At the r2SCAN with spin–orbit coupling level, Rb2KPaO4 [P2/m] shows a r2SCAN gap with SOC of 3.22 eV.

At the r2SCAN with spin–orbit coupling level, K4Nb2O7 [C2/m] shows a r2SCAN gap with SOC of 4.61 eV.